Computed values

zincite (ZnO), Ag_Zn–S_O, charge 0, spin 1/2, about C3v symmetry, nucleus: Zn with 4 O at 1.95 to 2.01 Å, 2.95 Å from the atom with the most spin, mean of 3 alike by HSE06 (remark: the isotropic part lacks core polarization) → smallest-magnitude principal value of the ⁶⁷Zn hyperfine tensor -2.90 MHz, ⁶⁷Zn principal hyperfine coupling constant (intermediate in magnitude) -3.42 MHz, principal component of A(⁶⁷Zn) with the largest absolute value -3.81 MHz